Crystal  Symmetry  Case  Method  Remark  Result
LaAg2Al2  I4/mmm  (100) surface, 4.5 Å film  HSE12s  -  average DOS within approximately ±0.2 eV of the Fermi level 0.724 states/eV per atom
RhRuTe4  P2_1/c, no. 14  neutral Ru vacancy, supercell of 24 atoms  DFT (PBEsol)  -  average DOS within approximately ±0.4 eV of the Fermi level 0.398 states/eV per atom
MoRu6Al5  Immm  (001) surface, 6.3 Å film  r2SCAN meta-GGA  -  theoretical bandgap energy 0.00 eV
BaPd2Sb2Zr  P-3m1, no. 164  (11-20) face, 9.1 Å thick film  HSE06 hybrid DFT  -  theoretical bandgap energy 0.23 eV
AuFe2Hf5  I4/mcm, no. 140  Nb replacing Hf (14-fold site), sublattice concentration 1/20  HSE06 hybrid DFT  -  average DOS within approximately ±0.4 eV of the Fermi level 0.598 states/eV per atom
Sc3Pt2Ga3  P-62m  (10-10) surface, 18.3 Å film  optB88-vdW  doubtful: it includes the strain energy of another functional's geometry  E_surf 1.66 J m⁻²
Ti4Mo  P21/m  -  SevenNet-0 (machine-learned potential)  doubtful: it relaxed to a cell whose proportions differ from the given one's by over 8%  average volume per atom 16.5 Å3/atom
N7Sc4Y3  Imm2, no. 44  Si replacing N (site 3 of 7), sublattice concentration 1/14  HSE06 hybrid DFT  doubtful: it includes the strain energy of another functional's geometry  substitutional energy 6.31 eV